Q: What does HSE give for cubic ordered AlAs0.25P0.75 (P-43m) (remark: doubtful: it includes the strain energy of another functional's geometry)?
A: The mixing energy relative to AlP and AlAs in the F-43m structure is 5.419 meV per atom.

Q: What does DFT-LDA give for tetragonal ordered AlAs0.5P0.5 (P-4m2) (remark: doubtful: it includes the strain energy of another functional's geometry)?
A: The mixing energy relative to AlP and AlAs in the F-43m structure is 6.291 meV per atom.